Calculated properties

Crystal; Space group; System; Functional; Remark; Result
amorphous hydrogenated silicon nitride (SiN:H) with 20 atomic percent hydrogen (simulation cell Si44N62H26); -; reaction Si-N + CH3OH → Si-OCH3 + H-N of one molecule with one Si-N bond, at one 1.79 Å bond picked for a low transition state, with the attacked Si bonded to 1 H and 3 N, and the leaving N to 1 H and 2 Si at angles of 119° and 126° to the bond; transition-state theory on r²SCAN+rVV10; "not checked against measurements; the glass is a bond-switching model; may be several orders of magnitude too high; no tunnelling or back reaction"; log10 of the reaction rate constant k in s⁻¹ at 25 °C, starting from the molecular precursor state beside the bond 8.1
additional Li atom in BPSG containing three B and two P atoms for every 14 Si atoms; -; total charge +1, sample mean over the set of cells; r2SCAN; "not checked against measurements; the glass is a bond-switching model"; migration barrier over 10 Å from the lowest-energy site 1.51 eV
CH2NH/Rh(111) adsorption system; -; -; optB88-vdW//rev-vdW-DF2; the same calculation in rev-vdW-DF2 missed its lab check; "E_ads (negative if bound) -1.65 eV; energy of formation from CH4(g), NH3(g) and H2(g) 0.70 eV"
La-substituted wurtzite GaN (16.7% cation-site substitution); -; (0001) film, εxx = εyy = -3%, single SQS cell (Ga40La8N48), single ferroelectric domain; r²SCAN+rVV10; not checked against measurements; "e33 0.49 C/m2; e31 -0.75 C/m2; e15 -0.66 C/m2; piezoelectric stress constant e31,f of a clamped thin film -0.93 C/m2"
hexafluorobutadiene adsorbed on hydroxylated hexagonal La2O3(0001), with 10.0 OH per nm²; -; molecular adsorbate, areal density 0.83 nm⁻²; rev-vdW-DF2//r²SCAN+rVV10; "not checked against measurements; one of several forms of this termination; the surface is metastable, as it has a lower form; a bond of the surface opens"; adsorption energy E_ads (negative = exothermic) -1.41 eV
pristine Cu(111); -; Si atom (bonded to 3 H and C, and to 2 Cu of the surface) of intact adsorbed SiH3Me, surface coverage 1.14 nm⁻²; PBEsol ΔSCF on r²SCAN+rVV10 geometries; not checked against measurements; core-level Si 2p3/2 binding-energy shift (relative to Si bonded to 3 H and C in gaseous SiH3Me, after adding the adsorbate-free surface's work function) -1.55 eV
bulk NiCl2; R-3m; etch reaction NiCl2(s) + CO(g) → NiCl2(CO)(g); RPBE//r²SCAN+rVV10; "only r2SCAN+rVV10 has a lab check's verdict; another spin state is close in energy"; net reaction energy per atom removed 0.24 eV
IrCp adsorbed on Al/Ir-terminated IrAl(110); -; -; r²SCAN+rVV10//rev-vdW-DF2; the same calculation in rev-vdW-DF2 missed its lab check; formation energy, ΔE_form, using solid Ir, CH4 gas and H2 gas as references 5.96 eV
the gas-phase dissociative electron attachment e⁻ + VCl3(NCO) → VCl2(NCO)⁻ + Cl; -; -; r²SCAN-D4//ωB97X-D3(BJ); not checked against measurements; reaction threshold energy from thermochemistry at 0 K 0.85 eV
near-interfacial V_O defect containing 2 added H atoms, a-HfO2 on a-InGaZn4O7; -; a-InGaZn4O7 side of interface 1, d = 0.6 Å; HISS; "one site in one model; the glass itself may hold the carrier; the passivant doesn't stay bonded at the defect; a nearby site is lower; a lower state of another sort isn't counted; the same calculation in HSE06 missed its lab check"; thermodynamic transition level ε(+4/+2) relative to the valence band maximum of amorphous InGaZn4O7 2.68 eV
gas-phase conversion of Ru(dmbd)(CO)2 into RuH(dmbd)(OH)(CO)2 through oxidative addition of H2O; -; dmbd: 2,3-dimethylbutadiene; transition-state theory with Eckart tunneling on ωB97M-V//ωB97X-D3(BJ); "this method missed its lab check on rates; part of the path wasn't followed, so the barrier may be higher; may be far slower at low pressure"; "log₁₀[k∞(100 °C)/(cm³ molec⁻¹ s⁻¹)] -26.7; log₁₀[k∞(200 °C)/(cm³ molec⁻¹ s⁻¹)] -24.0; log₁₀[k∞(300 °C)/(cm³ molec⁻¹ s⁻¹)] -22.2; log₁₀[k∞(400 °C)/(cm³ molec⁻¹ s⁻¹)] -20.9"
a-C:H with 36 at.% H (modeled as C96H54); -; one NH3 molecule, at the diffusion bottleneck of one model cell, within a ring of 26 carbon atoms, centred 1.48 Å from the nearest atom of the undistorted glass, with a closest contact of 1.78 Å between N and H; transition-state theory on r²SCAN+rVV10; "not checked against measurements; the glass is a bond-switching model; may hold only below about 10^4 Pa; for the intact gas, which may also react with the glass; uncertain by an order of magnitude or more; a real film may be far more permeable"; log10 P at 25 °C for that cell (dilute-gas permeability P in mol/(m·s·Pa)) -58.2
N at the coincidence interface of Ir(111) with bcc Ta(110); -; most favorable interstitial site, one solute per 0.77 nm² of interface, 6:5 coincidence of surface cells, twist angle 19.5°, in-plane strains of 0.8% and -1.3% in Ta; r2SCAN; "not checked against measurements; an idealized interface, with no sites tried inside the Ta"; solute binding energy relative to an interstitial site in bulk Ir, negative if bound -4.91 eV
loss of SiH2 from cyclo[C(CH2CH3)(SiH2)CHCHCHCH](a) to give EtCp(a) + SiH2(a) on NiSi2 (Si-terminated (111) surface); -; -; r²SCAN+rVV10//rev-vdW-DF2; the same calculation in rev-vdW-DF2 missed its lab check; forward activation barrier from the adsorbed reactant 1.10 eV
α-Al2O3; R-3c; Pd at the Al position, N↑ − N↓ equivalent to 2 μB at q = -1 and 1 μB at q = -2; r2SCAN; such barriers missed their lab check, and real ones can be far lower; "Marcus electron-capture barrier, q = -1 0.06 eV; nonradiative hole capture barrier in the Marcus approximation, charge state -2 before capture 2.29 eV"
4-layer stack of H-MoTe2 in AbA BcB CaC BcB stacking; -; stacking sequence read from the bottom up, capital letters denote anions; r²SCAN+rVV10; -; in-plane lattice constant held at the single-layer value 3.536 Å